DFT results

a free-standing (110) film of 8 cation layers cut from polar orthorhombic (Pca21) ZrO2 (polar axis c, with 1 × (3 O replaced by 2 N) on each face per 37 Å² cell) was studied in r²SCAN+rVV10 (remark: not checked against measurements), where its mean bond length of N bound to 4 cations (inside the film) equals 2.17 Å and its mean Bader charge of N bound to 4 cations (inside the film) equals -1.71 e.
Within r²SCAN+rVV10, a freestanding (001)-oriented monoclinic HfO2 (P21/c) thin film with a thickness of 6 cation layers (with 1 × (3 O → 2 N) substitution on each surface per 26 Å² cell) (remark: not checked against measurements) is found to have an average bond length d_avg of surface N coordinated to 4 metal atoms of 2.19 Å, a mean Bader charge q_B of μ_4-N at the surface of -1.73 e, an average bond length d_avg of surface O coordinated to 2 metal atoms of 2.03 Å and a mean Bader charge q_B of μ_2-O at the surface of -1.29 e.
a free-standing wurtzite (P6_3mc) AlN(0001) slab with 6 cation layers (bare surfaces) was studied in r²SCAN+rVV10 (remark: not checked against measurements; it may have no barrier to the lower form; only metastable), where its mean cation–N bond length for 4-coordinate N on the positively polarized surface equals 1.89 Å and its average net atomic charge (Bader) of nitrogen with 4 cation neighbors at the polarization's positive face equals -2.55 e.
an unsupported 5-cation-layer (111) slab cleaved from ferroelectric o-Hf0.5Zr0.5O2 (Pca21) (polar axis c, Hf and Zr in alternate planes, with 1 × (3 O replaced by 2 N) on each face per 45 Å² cell) was studied in r²SCAN+rVV10 (remark: not checked against measurements), where its average metal–nitrogen bond distance for N bonded to 4 cations at the negatively poled surface equals 2.15 Å, its mean net atomic charge from Bader analysis for nitrogen bonded to 4 cations on the face at the negative end of the polarisation equals -1.71 e, its average metal–oxygen bond distance for O bonded to 2 cations at the negatively poled surface equals 2.00 Å, its mean net atomic charge from Bader analysis for oxygen bonded to 2 cations on the face at the negative end of the polarisation equals -1.31 e, its average metal–oxygen bond distance for O bonded to 3 cations at the negatively poled surface equals 2.20 Å and its mean net atomic charge from Bader analysis for oxygen bonded to 3 cations on the face at the negative end of the polarisation equals -1.35 e.